trigonal V3Se2Te4 (P3m1)
functional: r2SCAN+D3(BJ)
crystal density: 6.172 g/cc
mean nearest-neighbor separation: 2.636 Å
unit cell dimension a: 3.513 Å
length of lattice vector c: 20.67 Å
avg. NN distance at the V site (6 neighbors): 2.637 Å

HfNb3N4 (C2/m)
functional: r2SCAN
crystal density: 9.570 g/cc
mean nearest-neighbor separation: 2.235 Å
unit cell dimension a: 12.70 Å
length of lattice vector b: 2.971 Å
length of lattice vector c: 5.162 Å
β (conventional cell): 113.9 degrees